First-principles data

SrZnSi (space group P63/mmc) by r2SCAN+D4 → formation energy -0.51 eV per atom
hafnium zirconium niobium nitride Hf$_2$Zr$_3$NbN$_6$ (space group P-6m2, no. 187) by PET-OMAD-S (machine-learned potential) → formation energy -1.82 eV per atom
Ca2Al2O5 (space group Fmmm) by LAK (remark: doubtful: it includes the strain energy of another functional's geometry) → formation energy -3.31 eV per atom; vs lab value: Ca2Al2O5 (amorphous): formation enthalpy = -695 kcal/mol, or -3.35 eV/atom (298 K, glass)
TiMoNbIr intermetallic (space group F-43m, no. 216) by HSE06 (remark: doubtful: it includes the strain energy of another functional's geometry) → formation energy -0.39 eV per atom
Ca3VN3 (space group Cmcm) by SCAN (remark: doubtful: it includes the strain energy of another functional's geometry) → formation energy -1.29 eV per atom
Be$_2$Cd$_3$STe$_4$ (space group R3m, no. 160) by r²SCAN → formation energy -0.42 eV per atom
SiC$_2$N$_4$ (space group Pn-3m, no. 224) by PET-MAD-S 1.6+D3(BJ) (machine-learned potential) → formation energy -0.26 eV per atom
ordered Cs$_{0.5}$K$_{0.5}$NaTe (space group P4mm, no. 99) by PET-OMat-S (machine-learned potential) → formation energy -1.02 eV per atom
HfWS2Te2 (space group P3m1) by r2SCAN+rVV10 → formation energy -0.78 eV per atom
La$_8$AgAuAl$_2$ intermetallic (space group I4/mmm, no. 139) by HSE06 → formation energy -0.30 eV per atom
Ca2RhLiN (space group P4/mmm) by HSE06 → formation energy -0.42 eV per atom
calcium scandium tantalum oxide Ca$_2$ScTaO$_6$ (space group P4/mmm, no. 123) by SevenNet-0 (machine-learned potential) → formation energy -3.10 eV per atom
lead beryllium zinc sulfide PbBeZn$_2$S$_4$ (space group P3m1, no. 156) by PET-OMat-S (machine-learned potential) → formation energy -0.66 eV per atom
lanthanum orthoantimonate (LaSbO$_4$) (space group C2/c, no. 15) by MACE-MPA-0+D3(BJ) (machine-learned potential) → formation energy -2.61 eV per atom
lithium lanthanum ruthenium oxide LiLa$_2$RuO$_6$ (space group C2/m, no. 12) by SevenNet-l3i5 (machine-learned potential) (remark: not the ground state) → formation energy -2.43 eV per atom
Ti6PdIn (space group Pm-3) by PET-MAD-S 1.6 (machine-learned potential) → formation energy -0.25 eV per atom